DFT results

B20 CoSi (P213), -4.5% [110] uniaxial strain, lateral dimensions fixed by PBEsol → mean distance to the nearest neighbour 2.250 Å, shortest distance from Si to its first shell of neighbours 2.239 Å, longest distance from Si to its first shell of neighbours 2.711 Å
Rb2PdAgF6 (Fm-3m), keeping the K2PdAgF6 lattice by PBEsol → mean distance to the nearest neighbour 2.266 Å, mean distance from the Rb site to its 12 nearest neighbours 3.033 Å
SiAs2 (Pa-3), keeping the SiP2 lattice by PBEsol → mean distance to the nearest neighbour 2.359 Å, mean distance from the As site to its 4 nearest neighbours 2.366 Å
InSb (P4/nmm), keeping the InBi lattice by PBE+D3(BJ) → mean distance to the nearest neighbour 3.047 Å, mean distance from the Sb site to its 4 nearest neighbours 3.047 Å
NbWCr2N2 (P4/nmm), (100)-plane biaxial strain: +1.5%, cell clamped out of plane by PBE → mean distance to the nearest neighbour 2.082 Å, shortest distance from N to its first shell of neighbours 1.993 Å, longest distance from N to its first shell of neighbours 2.350 Å
HfZrTi4N6 (C2), shear strain of +1.12% between the [001] and [010] directions by PBEsol → mean distance to the nearest neighbour 2.119 Å, shortest distance from N to its first shell of neighbours 2.087 Å, longest distance from N to its first shell of neighbours 2.235 Å
TiMoS2Se2 (P3m1), on the lattice of WMoS2Se2 by PBE+D3(BJ) → mean distance to the nearest neighbour 2.435 Å, mean distance from the Ti site to its 6 nearest neighbours 2.456 Å
PbSiCSn (P3m1), on the lattice of GeSiCSn by r2SCAN → mean distance to the nearest neighbour 2.167 Å, mean distance from the Pb site to its 4 nearest neighbours 2.549 Å
ScNbO4 (Pmn21), keeping the YNbO4 lattice by PBEsol → mean distance to the nearest neighbour 1.957 Å, mean distance from the Sc site to its 7 nearest neighbours 2.261 Å
Zr2Pt2Te3Se5, 2D slab by PBE → mean distance to the nearest neighbour 2.616 Å, height between the outermost atoms 3.735 Å, lattice constant a 7.632 Å, lattice constant b 12.64 Å, mean distance from the Pt site to its 6 nearest neighbours 2.629 Å
Fe4Pd (Fmmm), keeping the Fe4Ni lattice by PBEsol → mean distance to the nearest neighbour 2.358 Å, mean distance from the Pd site to its 8 nearest neighbours 2.469 Å
Fe2OS (R-3m), keeping the Co2OS lattice by PBE → mean distance to the nearest neighbour 2.198 Å, mean distance from the Fe site to its 6 nearest neighbours 2.250 Å
Nb3Sn (Pm-3n), keeping the Nb3Ge lattice by r2SCAN → mean distance to the nearest neighbour 2.648 Å, mean distance from the Sn site to its 12 nearest neighbours 2.876 Å
cubic perovskite LaTiO3, (001)-plane biaxial strain: +2.4%, cell clamped out of plane by r2SCAN → mean distance to the nearest neighbour 2.157 Å, shortest distance from La to its first shell of neighbours 2.817 Å, longest distance from La to its first shell of neighbours 2.850 Å
BiAlPAs (P3m1), keeping the InAlPAs lattice by PBE → mean distance to the nearest neighbour 2.477 Å, mean distance from the Bi site to its 4 nearest neighbours 2.758 Å
MoRh (R-3m), (0001)-plane biaxial strain: +2%, cell clamped out of plane by PBEsol → mean distance to the nearest neighbour 2.753 Å, shortest distance from Rh to its first shell of neighbours 2.753 Å, longest distance from Rh to its first shell of neighbours 2.776 Å